Task: estimate the HSE06-D3(BJ)//r²SCAN+rVV10 result for the etch step (*O)3SiF + HF(g) + iPrOH(g) → (*O)2SiF2 + *OH + CH3(CH(CH3)(OH))(g) (HF breaking the Si-O back bond, with iPrOH as the proton's relay) on amorphous SiO₂ with a surface OH concentration of 4.1 × 10¹⁴ cm⁻² (cleavage of the 1.61 Å bond of the Si initially coordinated by F at 1.58 Å and O at 1.60, 1.61 and 1.63 Å, cell area 1.45 nm²) (remark: r2SCAN+rVV10 missed its lab check on barriers; a higher saddle may lie on the way; one patch of a glass that a learned potential made; one site of one small amorphous model; the reference surface relaxed to a lower form; the surface is metastable, as it has a lower form).
Answer: activation barrier (from the adsorbed state) 1.19 eV